First-principles data

HSE06 predicts that Al on Si's site next to Al on Si's site in ZrSiO4 (I41/amd) (charge -1, spin 1/2, about Cs symmetry, nucleus: Al with 4 O at 1.73 Å, part of the defect, 3.3 Å from the atom with the most spin) (remark: this charge is never the stable one; the isotropic part lacks core polarization) has an isotropic ²⁷Al hyperfine coupling a of -2.67 MHz and an axial ²⁷Al hyperfine coupling b (A∥ = a + 2b) of 0.42 MHz.

PBEsol gives a single Bi adatom at a type-A step edge (square microfacet) of Pt(111) a distance to the nearest Pt atom (at the step's foot) of 2.77 Å, a Bader charge (at the step's foot) of 0.80 e and a magnitude of its Hirshfeld spin moment (at the step's foot) of 0.00 μB.

ωB97X-D3(BJ) gives an intermediate of the gas-phase insertion Ga(CH3)3 + SiHCl → Ga(SiHClCH3)(CH3)2 (singlet, whose only reacting bonds are the old Ga-C and the new Si-C, off the path) an entropy at 298 K and 1 bar relative to the separated reactants of -171.7 J/(mol K), a Ga-Cl distance (additional bond between the two reactants) of 2.29 Å, a Ga-Cl Mayer bond order (additional bond between the two reactants) of 0.61 and a total Hirshfeld charge on the first reactant's atoms of 0.16 e.

harmonic transition-state theory on RPBE//rev-vdW-DF2 predicts that the reaction MoN(PF3)2* → MoN(PF3)* + PF3* on Mo/N-terminated β-Mo2N(001) (remark: a ligand is bound by another atom than usual; the barrier may be too low, as DFT didn't follow the whole path; an earlier saddle may be higher) has a log10 of the backward rate constant in s⁻¹ (300 °C, per site at unit coverages) of 4.9.

r2SCAN molecular dynamics predicts that the recoil ejection of Cl from the surface of pristine Al(110) after an uptake of 1.1 Cl atoms nm⁻² (outermost Cl coordinated to 1 Al of the surface, one run after a 4.867 eV kick straight out along the normal, lateral cell area 0.90 nm², 0 K) (remark: the fragment may still share charge with the slab where its flight was stopped) has a gain in potential energy (at 10.24 fs) of 0.74 eV, a gain in potential energy (at 22.39 fs) of 1.66 eV, a gain in potential energy (at 36.6 fs) of 2.39 eV, a gain in potential energy (at 50.4 fs) of 2.91 eV, a gain in potential energy (at 69.62 fs) of 3.45 eV and a gain in potential energy (at 91.81 fs) of 3.83 eV.

HSE06 on r2SCAN geometries gives an O atom (bonded to 1 In, 1 Ga and 2 Zn at 1.84 to 2.54 Å) in amorphous In-Ga-Zn-O (In:Ga:Zn = 2:1:3) (defect-free, melt-quenched sample 3) (remark: such values missed their lab check; a learned potential made the glass) a quadrupole coupling C_Q of ¹⁷O of 3.04 MHz.

HSE06 gives a Mo_Pb center in orthorhombic lead zirconium oxide PbZrO3 (Pbam) (4h Wyckoff site, 8 O neighbours, mean distance 2.73 Å) (remark: this charge state isn't settled) a distance from the Mo atom to its nearest neighbour, O (charge +4) of 1.70 Å, a displacement of the Mo atom from the lattice site (charge +4) of 0.81 Å, a distance from the Mo atom to its nearest neighbour, O (charge +3) of 1.70 Å, a displacement of the Mo atom from the lattice site (charge +3) of 0.77 Å, a distance from the Mo atom to its nearest neighbour, O (charge +2) of 1.96 Å and a displacement of the Mo atom from the lattice site (charge +2) of 0.62 Å.

RPBE on rescaled r2SCAN geometries predicts that a free-standing (0001) slab, 1.76 nm thick, of hexagonal niobium silicide NbSi2 (P6222) (8-layer slab at 300 K, current in the [10-10] direction) (remark: not checked against measurements) has a ballistic conductance per width of 9.25 G₀/nm, a ballistic conductance per cross-sectional area of 0.405 ×10¹⁵ S/m², a ratio to the bulk's ballistic conductance per area of 1.18 and a ratio to the bulk's conductivity (at the same constant relaxation time) of 0.814.

PBEsol on HSE06 geometries gives the Zn_In-Zr_In associate in cubic In2O3 (charge +1, spin 1/2, on the In site with 6 O at a mean 2.19 Å and the In site with 6 O at a mean 2.19 Å, about C1 symmetry, nucleus: In with 6 O at 2.15 to 2.19 Å, 2.17 Å from the atom with the most spin) a quadrupole coupling eQVzz/h of ¹¹⁵In of -96.5 MHz and a net spin on the atom (in its Voronoi cell) of -0.007 electrons.

harmonic transition-state theory on rev-vdW-DF2 predicts that the dissociation of adsorbed MoO2F2 into adsorbed MoO2F and F on NH-precovered Mo(110) (10.7 NH per nm²) (surface cell area 1.12 nm²) (remark: this method missed its lab check on clean surfaces' barriers; the layer rearranges into a higher form than its reference, and a lower one may exist; the barrier may be too high, as the path starts above the reactants' lowest state; may be too fast, as any rise to the separated fragments isn't counted) has a log10 of the forward rate constant in s⁻¹ (200 °C) of 2.6, a log10 of the forward rate constant in s⁻¹ (300 °C) of 4.4 and a log10 of the forward rate constant in s⁻¹ (400 °C) of 5.7.

r²SCAN gives a free-standing 0.45 nm diameter [100] nanowire of Ta2Si (I4/mcm) (6 atoms per repeat, as Ta4Si2, 300 K, current along the wire) (remark: not checked against measurements) a ballistic conductance of 2.83 G₀, a ballistic conductance per cross-sectional area of 1.41 ×10¹⁵ S/m², a ratio to the bulk's ballistic conductance per area of 3.42 and a ratio to the bulk's conductivity (at the same constant relaxation time) of 4.63.

ωB97M-V/SMD//B3LYP-D4 predicts that the fifth intermediate in the aqueous cleavage of the Si-N bond of Si(NH2)3-NH2 (a cluster model of silicon nitride) by H3PO4 with H3O⁺ (3 further explicit waters, etchant at 1 mol/L, its parts already together, associative path; at this point: adduct) has a Si-N Wiberg bond order (bond to the leaving group) of 0.49 and an intrinsic atomic orbital charge on the leaving N of -0.76 e.

LC-ωPBE gives a Si dangling bond with back-bonds to two Si and one O near the interface between SiO2 and Si0.75Ge0.25(001) pseudomorphic to Si (0.7 Å into the Si0.75Ge0.25 from interface 2, total charge 0, reaction: Si• + H2 → Si-H + H) (remark: one path at one site in one model; the same calculation in HSE06 missed its lab check) a reaction energy from separated reactants to separated products of 1.09 eV.

collision-limit rate theory on PW6B95-D3(BJ)//ωB97X-D3(BJ) gives the protolysis reaction YCl3(g) + HN(CH3)2(g) → Y(N(CH3)2)Cl2(g) + HCl(g) (remark: the same calculation in ωB97M-V missed its lab check on rates; no saddle was found, and the real rate may be far lower; the pair may be trapped as a complex) a log10 of an upper bound on the rate constant in cm³ molecule⁻¹ s⁻¹ (100 °C, high-pressure limit) of -25.1, a log10 of an upper bound on the rate constant in cm³ molecule⁻¹ s⁻¹ (200 °C, high-pressure limit) of -22.0, a log10 of an upper bound on the rate constant in cm³ molecule⁻¹ s⁻¹ (300 °C, high-pressure limit) of -19.9 and a log10 of an upper bound on the rate constant in cm³ molecule⁻¹ s⁻¹ (400 °C, high-pressure limit) of -18.4.

r2SCAN+rVV10 predicts that the ligand transfer O* + Hacnac → O-H* + acnac* (acnac = 4-iminopent-2-en-2-olate), which hands acnac to a top Ti atom (originally bonded to 5 O) on bare rutile-phase TiO2(110) slab (1.15 nm² surface cell) (remark: sensitive to the slab's thickness) has a zero-point correction to the activation barrier (from the adsorbed state) of -0.14 eV, a zero-point correction to the transition-state energy (relative to the separated reactants) of -0.10 eV, a zero-point correction to the adsorption energy before reaction of 0.04 eV and a zero-point correction to the reaction energy (from the separated reactants to the product) of 0.00 eV.

r2SCAN + transition-state theory with a kT/h prefactor predicts that a near-interface Ge dangling bond with three Ge back-bonds at GeO2/Ge(001) (1.5 Å into the Ge from interface 2, total charge 0, reaction: Ge• + H2O → Ge-OH + H) (remark: one path at one site in one model; more than one step, with one saddle converged; not checked against measurements) has a log10 of the zero-point-corrected forward rate per second (at 125 °C) of -4.2 and a log10 of the zero-point-corrected forward rate per second (at 400 °C) of 3.0.

r2SCAN+rVV10 on rescaled rev-vdW-DF2 geometries predicts that atomic P on the stepped (211) facet of Rh (1.4 phosphorus atoms per square nanometre, energetically most favourable site) (remark: the same calculation in rev-vdW-DF2 missed its lab check on pure metals; the slab may have a lower magnetic state) has an adsorption energy (P taken from gaseous PH3 minus 3/2 H2, negative if exothermic) of -3.05 eV.

RPBE on rescaled rev-vdW-DF2 geometries predicts that I in place of one Si atom in the top plane of the Mo/Si-terminated tetragonal MoSi2(110) surface (I relaxes off the site) (remark: the same calculation in rev-vdW-DF2 missed its lab check on pure metals) has a substitution energy (I taken from gaseous HI minus ½ H2, Si returned to solid Si) of -0.42 eV and a segregation energy (from the like site 4.5 Å deep, negative if this site is favored) of -5.51 eV.

r2SCAN+rVV10//rev-vdW-DF2 predicts that HCOOH* dissociation to COOH* and H* on the Ru(10-15) surface with 1.8 preadsorbed EtCp ligands per nm² (surface cell area 1.69 nm²) (remark: not checked against measurements; an adsorbed state may be short-lived) has a reaction energy (each species adsorbed separately) of -0.77 eV.

PBEsol + Landauer transport predicts that Co substituting for Ni at the Σ5 (210)[001] symmetric tilt grain boundary in CsCl-type NiAl (1.36 solute atoms per nm²) (remark: the same calculation in r2SCAN missed its lab check on pure metals' clean boundaries; the solute hardly binds there; the solute's site lies off the boundary plane; what a magnetic solute adds depends strongly on the functional; the functionals differ on the solute's moment; may not be converged; its magnetic state is unsure) has a specific resistance of one spin channel alone (spin up) of 1.70 fΩ m² and a specific resistance of one spin channel alone (spin down) of 1.70 fΩ m².

ωB97M-V//ωB97X-D3(BJ) gives the gas-phase dissociation WF6(thf)⁺ (in loosely held pieces) → WF5(thf)⁺ + F (thf: tetrahydrofuran) (remark: not checked against measurements) a dissociation energy at 0 K of 2.19 eV.

LAK on r2SCAN geometries predicts that a Ga atom (bonded to 4 O; 3.32 Å from the defect) at interstitial H (charge -1; as a hydroxyl; nearest metals Ga at 2.4 Å, Ga at 2.7 Å, In at 2.8 Å, In at 3.0 Å and Ga at 3.1 Å) in amorphous In-Ga-Zn-O (In:Ga:Zn = 1:4:1) (remark: such values missed their lab check; a learned potential made the glass; metals trap two of the electrons, and in HSE06 such forms are almost never as stable as charge +1; the sign means little, as η is near 1) has a quadrupole coupling C_Q of ⁷¹Ga of -25.1 MHz.

r²SCAN predicts that an O atom (bonded to 2 In and 2 Zn; to 1 In and 2 Zn without the defect; 3.69 Å from the defect) at interstitial H (charge +1; as a hydroxyl; nearest metals In at 2.6 Å, Zn at 2.6 Å, In at 2.6 Å, In at 2.7 Å and In at 3.2 Å) in amorphous In-Zn mixed oxide with a molar In-to-Zn ratio of 1:1 (remark: not checked against measurements; a learned potential made the glass; without the cell's charged background, about 0.2 eV higher per unit of positive charge; with the core hole its sign may differ) has an initial-state O 1s binding-energy shift (relative to its element's mean in the defect-free film) of 0.03 eV and an initial-state O 1s binding-energy shift (relative to the same atom without the defect) of 0.83 eV.

PBEsol ΔSCF on r2SCAN+rVV10 geometries gives a C atom (in C8H17CoN2; bonded to 3 H and C; C-C 1.52 Å; one of 4 alike) of the adsorbed product of the step O-H* + Co(iPr-amd)2 → O-Co(iPr-amd)* + HiPr-amd (iPr-amd = N,N'-diisopropylacetamidinato) on hydroxylated α-cristobalite SiO2(101) (single silanols, 4.9 OH/nm²) (surface concentration Γ = 0.61 nm⁻²) (remark: not checked against measurements; the product may have lower forms) a core-level C 1s binding-energy shift (relative to C bonded to 4 H in gaseous CH4) of -0.74 eV.

PBEsol ΔSCF on r2SCAN+rVV10 geometries predicts that a Si atom (in I2Si; bonded to 2 I, and to Ta of the surface) of reacted SiI4 (split into I2Si (on Ta) and 2 × I (on Ta)) on clean (100) facet of the cubic polymorph of TaN (distorted structure) (surface concentration Γ = 0.65 nm⁻²) (remark: not checked against measurements; the thin slab distorts; the surface is metastable, as it has a lower form; the slab is probably too thin, so it may be 0.4 eV off; other products may be lower) has a core-level Si 2p3/2 binding-energy shift (relative to Si bonded to 4 I in gaseous SiI4, after adding the adsorbate-free surface's work function) of -5.38 eV.

rev-vdW-DF2 predicts that SiH2I2 adsorbed on Ni-terminated δ-Ni2Si(100) (axes b < a < c) precovered with 5.7 Cl per nm² (surface cell area 1.05 nm²) (remark: an adsorbed state may be short-lived; it may split as it lands) has a shortest bond from adsorbate I to surface Ni of 2.56 Å, a shortest bond from adsorbate Si to surface Ni of 2.23 Å, a shortest bond from adsorbate H to surface Ni of 1.51 Å, a longest I-Si bond length within the adsorbate of 2.69 Å and a longest Si-H bond length within the adsorbate of 1.82 Å.

ωB97M-V/SMD//B3LYP-D4 predicts that the aqueous oxidation of the Ge-Si bond of Ge(OH)2-Si on an edge of a ten-atom cage cut from silicon and capped with H, as on a (100) face, with Si elsewhere (a cluster model of SiGe) by peracetic acid (3 additional explicit water molecules, 1 M etchant, stepwise oxidation) (remark: this method missed its lab check) has a Gibbs energy of the reactant complex relative to the separated reactants (25 °C) of 9.9 kJ/mol, a Gibbs energy of the first transition state relative to the separated reactants (Si-O forms, 25 °C) of 92.0 kJ/mol, a Gibbs energy of the intermediate relative to the separated reactants (with the bond whole, 25 °C) of 70.0 kJ/mol, a Gibbs energy of the second transition state relative to the separated reactants (Ge-O forms, Ge-Si breaks and O-O breaks, 25 °C) of 76.9 kJ/mol and a Gibbs energy of the product complex relative to the separated reactants (25 °C) of -429.0 kJ/mol.

transition-state theory with Eckart tunneling on ωB97M-V//ωB97X-D3(BJ) gives the vapor-phase ligand metathesis of SiHI2CH2CH3 with Zn(C2H5)2 giving SiI2(CH2CH3)2 and ZnH(C2H5) (remark: not checked against measurements) a log10 of the rate constant in cm³ molecule⁻¹ s⁻¹ (100 °C, high-pressure limit) of -31.7, a log10 of the rate constant in cm³ molecule⁻¹ s⁻¹ (200 °C, high-pressure limit) of -28.5, a log10 of the rate constant in cm³ molecule⁻¹ s⁻¹ (300 °C, high-pressure limit) of -26.4 and a log10 of the rate constant in cm³ molecule⁻¹ s⁻¹ (400 °C, high-pressure limit) of -24.9.

HSE06 gives a Bi_Si center in diamond cubic Si (Fd-3m) (charge 0, spin 1/2, about Td symmetry, nucleus: Si with 4 Si at 2.36 Å, 5.91 Å from the atom with the most spin, mean of 24 alike) (remark: the cell is far too small for this state) a net spin on the atom (in its Voronoi cell) of 0.003 electrons and a net s spin on the atom (in its PAW sphere) of 0.001 electrons.

HSE06 on r2SCAN geometries predicts that a Zn atom (bonded to 4 O; 3.93 Å from the defect) at interstitial H (charge -1; as a hydroxyl; nearest metals Zn at 2.5 Å, Zn at 2.5 Å, Zn at 2.6 Å, Zn at 2.6 Å and Zn at 2.9 Å) in amorphous Ga-Zn mixed oxide with a molar Ga-to-Zn ratio of 1:5 (remark: such values missed their lab check; a learned potential made the glass; it may ionize in a larger cell; metals trap two of the electrons, and in HSE06 such forms are almost never as stable as charge +1; includes a lasting rearrangement of the glass) has a quadrupole coupling C_Q of ⁶⁷Zn of -15.4 MHz.

optB88-vdW//rev-vdW-DF2 gives CH3CH2I* → CH2CH2I* + H* on Ir(111) already carrying 11.6 × 10¹⁴ F adatoms/cm² (surface cell area 1.03 nm²) (remark: not checked against measurements) a reaction energy (each species adsorbed separately) of 0.09 eV.

HSE06 on r2SCAN geometries gives interstitial Na at the threading edge (a-type) dislocation in AlN (P63mc) (Burgers vector 1/3⟨11-20⟩, line along [0001], glide plane (1-100), core structure: 4 ring, one defect per 10.0 Å of line) (remark: the same calculation in r2SCAN missed its lab check in Si; the clean core has a lower form, which was corrected for; the core shifts or is rebuilt, so it depends on the defects' spacing) a binding energy to the dislocation (positive if they attract, Fermi level 0.5 eV above the valence band) of 3.46 eV and a binding energy to the dislocation (positive if they attract, Fermi level 3.72 eV above the valence band) of 5.34 eV.